[HSE06 hybrid DFT] Mg3Pd4Ga2 [P-3m1], -1.2% biaxial strain in the (0001) plane (remark: doubtful): elastic strain energy = 3.164 meV atom⁻¹